GGA-PBEsol gives CoNiSi2 in Pmn21 (+1.5% biaxial strain in the (100) plane) an electronic density of states near the Fermi level (within about 0.2 eV) of 0.350 states/eV per atom, a strain energy of 2.010 meV per atom and a mean in-plane stress σ_∥ (positive = tensile) of 1.778 GPa.
GGA-PBEsol predicts that MgSn2Cd2S5 in Imm2 (+1.6% (010) biaxial strain) has an electronic density of states near the Fermi level (within about 0.2 eV) of 0.137 states/eV per atom, a strain energy of 4.660 meV per atom and a mean in-plane stress σ_∥ (positive = tensile) of 2.277 GPa.
GGA-PBE gives TaVCN in R3m an electronic density of states near the Fermi level (within about 0.2 eV) of 0.419 states/eV per atom and an average v_F of 4.679 10⁵ m/s.
GGA-PBEsol predicts that PdAl2Si2 in P-3m1 (on the lattice of PdAl2Ge2) has an electronic density of states near the Fermi level (within about 0.2 eV) of 0.346 states/eV per atom.